Simulation summary

When S2Zr (No. 29) (under uniaxial strain of +0.75% in the [100] direction) is calculated with PBEsol (remark: doubtful), the direction-averaged optical dielectric constant is 13.49 and the isotropically averaged refractive index n(λ → ∞) is 3.672. In experiments on unstrained S2Zr (P-3m1), the electronic permittivity is 9.23 (in the basal plane, infrared reflectivity) and the refractive index is 1.74 (along c).